Compound; Symmetry; Case; Theory; Remark; Result
In1 P1; F-43m, no. 216; titanium on the indium sublattice at the In-core 30° Shockley partial dislocation, Burgers vector 1/6⟨112⟩, line along ⟨110⟩, glide plane (111), core structure: glide set, with its core atoms paired along the line, one defect per 16.7 Å of line; r2SCAN; not checked against measurements; "transition level above the bulk valence band (+1/0, at the core) 0.90 eV; transition level above the bulk valence band (+1/0, in the bulk) 0.66 eV"
Ga1 P1; F-43m, no. 216; interstitial Li atom at the Ga-type core of a perfect 60-degree dislocation, Burgers vector 1/2⟨110⟩, line along ⟨110⟩, glide plane (111), core structure: glide set, with a 5/7 ring and a single period, one defect per 15.4 Å of line; r2SCAN; "not checked against measurements; includes the potential of a charged line, which depends on the cell"; "transition level above the bulk valence band (+1/0, at the core) 0.72 eV; transition level above the bulk valence band (0/-1, at the core) 0.80 eV"
Al1 P1; F-43m, no. 216; F_i at the Al-terminated core of the 30° Shockley partial, Burgers vector 1/6⟨112⟩, line along ⟨110⟩, glide plane (111), core structure: glide set, with its core atoms paired along the line, one defect per 15.5 Å of line; r2SCAN; not checked against measurements; transition level above the bulk valence band (+1/-1, in the bulk) 0.33 eV
SiC; P63mc; N on Si's site at the Si core of the basal 30° Shockley partial, 4H polytype, Burgers vector 1/3⟨1-100⟩, line along ⟨11-20⟩, glide plane (0001), core structure: glide set, with its core atoms paired along the line, one defect per 12.3 Å of line; r2SCAN; not checked against measurements; "transition level above the bulk valence band (+1/0, at the core) 0.95 eV; transition level above the bulk valence band (0/-1, at the core) 1.67 eV; transition level above the bulk valence band (+1/0, in the bulk) 1.33 eV; transition level above the bulk valence band (0/-1, in the bulk) 1.83 eV"